Simulation summary

CsBa2PI2 in P-6m2; B3LYP; calculated band gap 2.16 eV
W3Nb in Cmmm; PBEsol; Poisson's ratio (Hill average) 0.303; longitudinal speed of sound in a polycrystal 5.261 km/s; transverse speed of sound in a polycrystal 2.797 km/s; elastic Debye temperature 368.7 K
MnPtNi6 in P4/mmm, uniaxial strain ∥ [110]: +1%; PBEsol; density of states within about 0.2 eV of the Fermi level 1.577 states/eV per atom; spin polarisation near the Fermi level -32.20 %; largest spin moment on one atom 3.108 μB; energy relative to the unstrained cell 0.885 meV/atom; uniaxial stress, positive in tension 2.555 GPa
thenardite (Na2SO4) in Fddd, (001) plane strained biaxially by +4.5%; r2SCAN; calculated band gap 5.52 eV